We ran r²SCAN+rVV10 on InSnO2F (P4mm) and found that its elastic stiffness constant C11 is 141 GPa, its elastic stiffness constant C12 is 69.7 GPa, its elastic stiffness constant C13 is 49.1 GPa, its elastic stiffness constant C33 is 63.8 GPa, its elastic stiffness constant C44 is 12.5 GPa and its elastic stiffness constant C66 is 82.0 GPa.
We ran r²SCAN on monoclinic K₂SbB₃O₈ (P2₁/c, #14) and found that its elastic stiffness constant C11 is 195 GPa, its elastic stiffness constant C12 is 17.7 GPa, its elastic stiffness constant C13 is 34.4 GPa, its elastic stiffness constant C22 is 111 GPa, its elastic stiffness constant C23 is 29.5 GPa and its elastic stiffness constant C33 is 88.0 GPa.
We ran r²SCAN+rVV10 on CsTb2Ag3Se5 (Cmcm) and found that its elastic stiffness constant C11 is 92.4 GPa, its elastic stiffness constant C12 is 44.5 GPa, its elastic stiffness constant C13 is 22.8 GPa, its elastic stiffness constant C22 is 78.1 GPa, its elastic stiffness constant C23 is 25.2 GPa and its elastic stiffness constant C33 is 89.2 GPa.
We ran r²SCAN on orthorhombic Sr₂NiCuGe₄ (Amm2, #38) and found that its elastic stiffness constant C11 is 133 GPa, its elastic stiffness constant C12 is 39.1 GPa, its elastic stiffness constant C13 is 59.9 GPa, its elastic stiffness constant C22 is 97.9 GPa, its elastic stiffness constant C23 is 48.9 GPa and its elastic stiffness constant C33 is 133 GPa.
When monoclinic zirconium tetrafluoride (ZrF₄) (C2/c, #15) is calculated with r²SCAN, the elastic stiffness constant C44 is 100 GPa, the elastic stiffness constant C55 is 81.7 GPa, the elastic stiffness constant C66 is 85.3 GPa, the elastic stiffness constant C15 is -30.4 GPa, the elastic stiffness constant C25 is -7.4 GPa and the elastic stiffness constant C35 is -24.4 GPa.
We ran r²SCAN on tetragonal PtCu₂Zn₄ (I4/mmm, #139) and found that its elastic stiffness constant C11 is 199 GPa, its elastic stiffness constant C12 is 79.0 GPa, its elastic stiffness constant C13 is 115 GPa, its elastic stiffness constant C33 is 162 GPa, its elastic stiffness constant C44 is 80.8 GPa and its elastic stiffness constant C66 is 37.9 GPa.
When monoclinic GaAl₂P₃ (Cc, #9) is calculated with r²SCAN, the elastic stiffness constant C11 is 170 GPa, the elastic stiffness constant C12 is 54.3 GPa, the elastic stiffness constant C13 is 43.8 GPa, the elastic stiffness constant C22 is 170 GPa, the elastic stiffness constant C23 is 43.9 GPa and the elastic stiffness constant C33 is 181 GPa.
We ran r²SCAN+rVV10 on Ba2InAlTe5 (Cmc21) and found that its elastic stiffness constant C44 is 13.4 GPa, its elastic stiffness constant C55 is 21.1 GPa and its elastic stiffness constant C66 is 18.9 GPa.
When triclinic Lu₃NbO₇ (P1̄, #2) is calculated with r²SCAN, the elastic stiffness constant C44 is 82.3 GPa, the elastic stiffness constant C55 is 90.1 GPa, the elastic stiffness constant C66 is 96.5 GPa, the elastic stiffness constant C14 is 5.7 GPa, the elastic stiffness constant C15 is -5.4 GPa and the elastic stiffness constant C16 is 1.3 GPa.
We ran r²SCAN on orthorhombic La₃PdCu₃ (Imm2, #44) and found that its elastic stiffness constant C11 is 66.8 GPa, its elastic stiffness constant C12 is 43.3 GPa, its elastic stiffness constant C13 is 41.1 GPa, its elastic stiffness constant C22 is 80.8 GPa, its elastic stiffness constant C23 is 51.2 GPa and its elastic stiffness constant C33 is 65.1 GPa.
When orthorhombic NaBaP₃O₉ (P2₁2₁2₁, #19) is calculated with r²SCAN, the elastic stiffness constant C44 is 27.6 GPa, the elastic stiffness constant C55 is 20.8 GPa and the elastic stiffness constant C66 is 29.4 GPa.
We ran r²SCAN+rVV10 on monoclinic NiRhTe₄ (P2/m, #10) and found that its elastic stiffness constant C44 is 36.9 GPa, its elastic stiffness constant C55 is 21.2 GPa, its elastic stiffness constant C66 is 21.0 GPa, its elastic stiffness constant C15 is -1.8 GPa, its elastic stiffness constant C25 is 8.3 GPa and its elastic stiffness constant C35 is -9.1 GPa.
We ran r²SCAN on monoclinic Ca₂V₂O₇(O₂) (C2/c, #15) and found that its elastic stiffness constant C11 is 61.6 GPa, its elastic stiffness constant C12 is 43.3 GPa, its elastic stiffness constant C13 is 27.8 GPa, its elastic stiffness constant C22 is 101 GPa, its elastic stiffness constant C23 is 16.8 GPa and its elastic stiffness constant C33 is 68.9 GPa.
When monoclinic La₅Ni₄ (C2/m, #12) is calculated with r²SCAN, the elastic stiffness constant C46 is 1.6 GPa.
When orthorhombic rubidium tetracyanoplatinate (Rb₂Pt(CN)₄) (Imma, #74) is calculated with r²SCAN, the elastic stiffness constant C44 is 7.5 GPa, the elastic stiffness constant C55 is 3.4 GPa and the elastic stiffness constant C66 is 2.5 GPa.
We ran r²SCAN+rVV10 on monoclinic InTeBr (P2₁/c, #14) and found that its elastic stiffness constant C44 is 9.8 GPa, its elastic stiffness constant C55 is 9.4 GPa, its elastic stiffness constant C66 is 8.3 GPa, its elastic stiffness constant C15 is -4.3 GPa, its elastic stiffness constant C25 is -4.0 GPa and its elastic stiffness constant C35 is -0.4 GPa.
We ran r²SCAN on monoclinic LiAlAs₂O₇ (C2, #5) and found that its elastic stiffness constant C44 is 46.8 GPa, its elastic stiffness constant C55 is 75.3 GPa, its elastic stiffness constant C66 is 46.7 GPa, its elastic stiffness constant C15 is -8.9 GPa, its elastic stiffness constant C25 is 2.6 GPa and its elastic stiffness constant C35 is 8.4 GPa.
We ran r²SCAN on monoclinic BaSc₂O₄ (C2/c, #15) and found that its elastic stiffness constant C46 is -1.0 GPa.
We ran r²SCAN on tetragonal La₆Mg₂CoIr (I4/m, #87) and found that its elastic stiffness constant C11 is 64.2 GPa, its elastic stiffness constant C12 is 28.1 GPa, its elastic stiffness constant C13 is 30.1 GPa, its elastic stiffness constant C33 is 66.4 GPa, its elastic stiffness constant C44 is 6.0 GPa and its elastic stiffness constant C16 is 1.3 GPa.
When LaNiPO (P4/nmm) is calculated with r²SCAN, the elastic stiffness constant C11 is 213 GPa, the elastic stiffness constant C12 is 47.0 GPa, the elastic stiffness constant C13 is 73.2 GPa, the elastic stiffness constant C33 is 130 GPa, the elastic stiffness constant C44 is 43.5 GPa and the elastic stiffness constant C66 is 51.1 GPa.
When orthorhombic TaO(AsO₄) (Pnma, #62) is calculated with r²SCAN, the elastic stiffness constant C44 is 71.7 GPa, the elastic stiffness constant C55 is 29.3 GPa and the elastic stiffness constant C66 is 23.4 GPa.
When monoclinic Sr₄PtN (C2/c, #15) is calculated with r²SCAN, the elastic stiffness constant C46 is 2.0 GPa.
When tetragonal Y₂IrPd (P4/mmm, #123) is calculated with r²SCAN (remark: elastically unstable), the elastic stiffness constant C11 is 117 GPa, the elastic stiffness constant C12 is 128 GPa, the elastic stiffness constant C13 is 93.3 GPa, the elastic stiffness constant C33 is 157 GPa, the elastic stiffness constant C44 is 41.2 GPa and the elastic stiffness constant C66 is 36.0 GPa.
We ran r²SCAN on tetragonal Ti₆RhCu (I4/mmm, #139) and found that its elastic stiffness constant C11 is 210 GPa, its elastic stiffness constant C12 is 99.4 GPa, its elastic stiffness constant C13 is 118 GPa, its elastic stiffness constant C33 is 160 GPa, its elastic stiffness constant C44 is 88.2 GPa and its elastic stiffness constant C66 is 68.9 GPa.
We ran r²SCAN+rVV10 on C5H8NO8PSr2 (P-1) and found that its elastic stiffness constant C24 is 13.9 GPa, its elastic stiffness constant C25 is 1.9 GPa, its elastic stiffness constant C26 is 11.7 GPa, its elastic stiffness constant C34 is 15.3 GPa, its elastic stiffness constant C35 is -1.4 GPa and its elastic stiffness constant C36 is 0.9 GPa.
When monoclinic GdGaGe₂O₇ (P2₁/c, #14) is calculated with r²SCAN, the elastic stiffness constant C46 is -3.4 GPa.
We ran r²SCAN on monoclinic Y₃AuGa₃ (C2/m, #12) and found that its elastic stiffness constant C11 is 153 GPa, its elastic stiffness constant C12 is 51.9 GPa, its elastic stiffness constant C13 is 44.3 GPa, its elastic stiffness constant C22 is 148 GPa, its elastic stiffness constant C23 is 54.9 GPa and its elastic stiffness constant C33 is 137 GPa.
When orthorhombic LuNiGe₂ (Cmcm, #63) is calculated with r²SCAN, the elastic stiffness constant C11 is 151 GPa, the elastic stiffness constant C12 is 86.8 GPa, the elastic stiffness constant C13 is 77.5 GPa, the elastic stiffness constant C22 is 169 GPa, the elastic stiffness constant C23 is 125 GPa and the elastic stiffness constant C33 is 143 GPa.
We ran r²SCAN on tetragonal Sc₈GaS₄ (I4/m, #87) and found that its elastic stiffness constant C16 is 13.9 GPa.
When Fe3Rh (P4/mmm) is calculated with r²SCAN, the elastic stiffness constant C11 is 298 GPa, the elastic stiffness constant C12 is 157 GPa, the elastic stiffness constant C13 is 153 GPa, the elastic stiffness constant C33 is 291 GPa, the elastic stiffness constant C44 is 108 GPa and the elastic stiffness constant C66 is 118 GPa.
When triclinic C₁₂H₁₂Cu₃N₈ (P1̄, #2) is calculated with r²SCAN+rVV10, the elastic stiffness constant C45 is 12.4 GPa, the elastic stiffness constant C46 is 3.7 GPa and the elastic stiffness constant C56 is 5.7 GPa.
We ran r²SCAN on Na2UTeO7 (Ama2) and found that its elastic stiffness constant C11 is 190 GPa, its elastic stiffness constant C12 is 69.0 GPa, its elastic stiffness constant C13 is 45.0 GPa, its elastic stiffness constant C22 is 168 GPa, its elastic stiffness constant C23 is 61.1 GPa and its elastic stiffness constant C33 is 99.2 GPa.